Computed values

Q: What does TASK give for V_Si near the SiO2/4H-SiC(1-100) interface (interface 2, site 1.1 Å inside 4H-SiC, with 3 C and 1 O nearest neighbours bonded) (remark: one site in one model; includes a wider rearrangement of the stack; its rebonding leaves an atom further out short of a bond; not converged with the cell's size; a broken-symmetry spin state; the same calculation in HSE06 missed its lab check)?
A: The thermodynamic charge-state transition energy (-2/-3) measured from the valence band top of 4H-SiC is 2.48 eV.